Calculated properties

Formula  Symmetry  Functional  Result
BaLaCuS3  Cmcm  DFT-PBEsol  median optical transition energy E$_{med}$ 5.295 eV; hole effective mass (harmonic mean over directions) 0.689 m_e
ZnBa$_2$AsSb  Cmc2$_1$, No. 36  DFT-PBEsol  median optical transition energy E$_{med}$ 2.329 eV
ZnMg$_4$STe$_3$Se  P1, No. 1  SCAN0  median optical transition energy E$_{med}$ 7.118 eV
Li4Zn2SiGeS8  C2  DFT-PBEsol  median optical transition energy E$_{med}$ 6.404 eV; mixing enthalpy with respect to I$\bar{4}$ Li$_2$ZnSiS$_4$ and I$\bar{4}$ Li$_2$ZnGeS$_4$ 0.531 meV per atom
TeSeO4  Pmc21  G0W0+BSE  median optical transition energy E$_{med}$ 6.759 eV
Cd$_2$Ge$_2$As$_3$P  C2, No. 5  DFT-HSE06  median optical transition energy E$_{med}$ 3.912 eV
TiHf$_2$S$_3$Se$_3$  R3, No. 146  TASK  median optical transition energy E$_{med}$ 3.931 eV
PdSiSe3  C2/m  r2SCANh  median optical transition energy E$_{med}$ 5.076 eV